Calculated properties

Q: What does transition-state theory on rev-vdW-DF2//r2SCAN+rVV10 give for the etch step (*O)2SiF2 + HCl(g) → (*O)SiClF2 + *OH (HCl breaking the Si-O back bond; once the site has reacted with 1 HF) on hydroxylated α-quartz SiO$_2$(10-10) with 7.6 vicinal silanols nm⁻² (1.31 nm² cell) (remark: r2SCAN+rVV10 missed its lab check on barriers)?
A: The log10 of the rate of crossing the barrier in s⁻¹ (from the gas at 1 Torr, per free site, 25 °C) is -17.0, the log10 of the rate of crossing the barrier in s⁻¹ (from the gas at 1 Torr, per free site, 250 °C) is -8.9, the log10 of the rate of crossing the barrier in s⁻¹ (from the gas at 1 Torr, per free site, 600 °C) is -4.5, the log10 of the rate constant of crossing the barrier in s⁻¹ (from the adsorbed state, 25 °C) is -13.3, the log10 of the rate constant of crossing the barrier in s⁻¹ (from the adsorbed state, 250 °C) is -2.6 and the log10 of the rate constant of crossing the barrier in s⁻¹ (from the adsorbed state, 600 °C) is 3.1.